L12 Pu3Ga
functional: DFT (LDA)
remark: not the ground state
magnetic moment: 3.8 μB/atom